First-principles data

water-solvated [Zr(P2O7)(H2O)6] complex, square antiprismatic, singlet, ligand bound by 2 phosphoryl O; ligand, in any protonation state: pyrophosphate; B3LYP-D4/C-PCM with 12 explicit outer waters; average bond distance between Zr and the phosphoryl O of the ligand 2.077 angstrom; mean Zr–O(aqua) distance 2.285 angstrom; hydrogen-bond number N_HB (donor: solute, acceptor: outer waters) 7; number of HOH···solute hydrogen bonds from the outer waters 7
bare amorphous InGaZnO4, etch step F2(g) → F (on 1 O) + F (on 2 Zn) (F2 breaking its F-F bond), 1.16 nm² cell; r²SCAN+rVV10 (remark: not checked against measurements; one patch of a glass that a learned potential made); energy of adsorption before reaction (negative = favourable) -0.28 eV
(101) surface of α-cristobalite SiO2 with 4.9 Q³ silanols/nm², band of the bend of OH bonded to Si (mixed with the Si-O stretch of OH bonded to Si; bend of OH bonded to Hf and Si; the higher in wavenumber of 2 such; one mode per cell) at the reacting site after the step Hf-O-H* + AlMe3 → Hf-O-AlMe2* + CH4 (earlier: HfCl4 binds at O-H and loses Cl as HCl, then H2O replaces the grafted group's Cl with OH, releasing HCl (three times)), supercell cross-section 1.6 nm²; r²SCAN+rVV10 (remark: the product may have lower forms); contrib. of named motion to band 40 %
amorphous ternary oxide containing indium and gallium in a mole ratio of 1 to 5, Ga atom (neighbours O at 1.80, 1.83, 1.86 and 2.05 Å; nearest metal In at 3.02 Å; 2.29 Å from the defect) at an O vacancy (charge +2; the missing O was bonded to 1 In and 2 Ga; nearest metals Ga at 1.7 Å, Ga at 2.3 Å, In at 2.5 Å, Ga at 3.0 Å and Ga at 3.2 Å); HSE06 ΔSCF on r²SCAN geometries (remark: not checked against measurements; a learned potential made the glass; without the cell's charged background, about 0.2 eV higher per unit of positive charge); Ga 2p XPS binding energy shift vs. the mean over Ga atoms in the defect-free film 0.08 eV
Sb2Te3, recoiling Te atom, tetradymite structure, primary knock-on with 3 Sb bonds, 140 atoms at 0 K, r2SCAN+rVV10 cell, initial momentum along [-0.48 1 -0.52 -0.01], 46° from the nearest bonded neighbour, 0.2 Å impact parameter on the Te atom 4.3 Å ahead, recoil energy 14.3 eV, single run; RPBE on r²SCAN geometries (remark: not checked against measurements); E_stored (relaxed defect configuration) 3.27 eV
reaction Ni(dmap)2* → Ni(CH3N(CH3)CH2C(CH3)O)(dmap)* + H* on Al/Ni-terminated NiAl(110) precovered with 1.2 dmap per nm², 1.64 nm² cell, dmap: 1-dimethylamino-2-propoxide; r²SCAN+rVV10//rev-vdW-DF2 (remark: the same calculation in rev-vdW-DF2 missed its lab check on clean surfaces' barriers; the layer has a lower arrangement that the search missed; the search may have missed a lower arrangement of the layer; the clean surface was searched harder than the layer); change in transition-state energy from the clean surface, with both energies relative to the gas 0.61 eV
the reaction HCOOH* → HCO* + OH* on Ru(10-15) precovered with 2.4 Me-amd per nm², 1.69 nm² cell, Me-amd: N,N'-dimethylacetamidinate; harmonic transition-state theory on rev-vdW-DF2 (remark: this method missed its lab check on clean surfaces' barriers; an adsorbed state may be short-lived); log10 k_b (s⁻¹ per site, unit coverages) at 300 °C 0.5
pristine W(110), surface W atom (bonded to 10 W, and to Cl and In of the adsorbate; 0.1 Å above the adsorbate-free surface's top heavy atom) beside reacted InCl3 (split into In (on W) and 3 × Cl (on W)), surface coverage 0.88 nm⁻²; RPBE ΔSCF on r²SCAN+rVV10 geometries (remark: its lab check passed, but had no case like this; other products may be lower); W 4f7/2 BE (vs. E_F, one-point calibration to experiment) 31.32 eV; W 4f7/2 binding energy shift relative to the substrate peak -0.07 eV
cubic BN (F-43m, cubic), O–vacancy defect pair (ON–VB), q = 0, S = 1, approx. C3v; PBEsol on HSE06 geometries; total spin population on the B atoms 0.04 electrons; total spin population on the N atoms 1.96 electrons; total spin population on the O atoms 0.01 electrons
amorphous Si2N2O terminated with 1.7 NH2, 3.4 OH and 3.4 NH groups per nm², etch step (*NH)(*O)SiF2 + HCl(g) → (*NH)SiClF2 + *OH (HCl breaking the Si-O back bond; once the site has reacted with 1 HF), Si site (starting bonds F 1.58, F 1.60, O 1.62, N 1.68 Å) whose 1.62 Å bond is broken, cell area 1.18 nm²; rev-vdW-DF2//r²SCAN+rVV10 (remark: not checked against measurements; a proton is already shared or passed in the adsorbed state; one patch of a glass that a learned potential made; one site of one small amorphous model; the surface is metastable, as it has a lower form); energy of adsorption before reaction (negative = favourable) -0.89 eV
Ge-substituted Pca2₁ Hf0.75Zr0.25O2, 3.12% of cation sites, zero pressure, one Hf23Zr8GeO64 SQS; LDA; ⟨ε^S⟩, static relative permittivity 22.2; static dielectric constant for E ∥ a (long axis), clamped cell 19.4; ε_b at fixed strain (static) 24.5; static dielectric tensor component ε_33 at fixed strain, with 3 along the polar axis c 22.7
amorphous Ga2O3, O atom (bonded to 3 Ga; 3.04 Å from the defect) at interstitial H (charge -1; as H on metal; nearest metals Ga at 1.5 Å, Ga at 2.4 Å, Ga at 3.1 Å, Ga at 3.2 Å and Ga at 3.3 Å); r2SCAN (remark: such values missed their lab check; a learned potential made the glass; usually not the lowest form at this charge); ¹⁷O quadrupolar coupling constant C_Q 5.59 MHz; EFG asymmetry parameter η 0.88
surface reaction Zr(CH3O)(CH3)* → Zr(CH3)* + CH3O* over Al-terminated D0_23-ZrAl3(110); r²SCAN+rVV10//rev-vdW-DF2 (remark: the same calculation in rev-vdW-DF2 missed its lab check); barrier height from the adsorbed reactant to the transition state 1.24 eV
β-Si3N4(0001) with a mixed termination of 6.0 OH nm⁻² and 6.0 NH nm⁻², etch step (*N)SiF3 + HF(g) → *NH + SiF4(g) (HF breaking the last Si-N back bond, with a neighbouring group of the surface as the proton's relay; once the site has reacted with 2 HF), supercell cross-section 1.50 nm²; r²SCAN+rVV10 (remark: the surface is metastable, as it has a lower form); zero-point vibrational energy (ZPVE) correction to the barrier height from the adsorbed state 0.01 eV; ZPE(TS) − ZPE(separated reactants) 0.08 eV; zero-point energy term in the adsorption energy of the pre-reaction complex 0.07 eV; zero-point correction ΔE_ZPE to the energy of reaction from isolated reactants to isolated products 0.08 eV
amorphous ternary oxide containing indium and zinc in a mole ratio of 1 to 1, Zn atom (bonded to 4 O at 1.87 to 2.11 Å), undefected host, quenched structure no. 7; HSE06 on r²SCAN geometries (remark: such values missed their lab check; a learned potential made the glass); ⁶⁷Zn quadrupole coupling constant (C_Q) 36.4 MHz
a-In–Ga–Zn–O with cation ratio In:Ga:Zn = 2:3:1, O atom (bonded to 1 In and 3 Ga; 3.46 Å from the defect) at an O vacancy (charge +2; the missing O was bonded to 1 In, 2 Ga and 1 Zn; nearest metals Zn at 2.2 Å, Ga at 2.3 Å, Ga at 2.3 Å, In at 2.5 Å and Ga at 3.3 Å); r2SCAN (remark: not checked against measurements; a learned potential made the glass; includes a lasting rearrangement of the glass; without the cell's charged background, about 0.2 eV higher per unit of positive charge; with the core hole its sign may differ); O 1s BE shift (initial state only) vs. mean O BE of the defect-free film 0.17 eV; O 1s binding energy shift without final-state effects, relative to the same atom in the absence of the defect -0.13 eV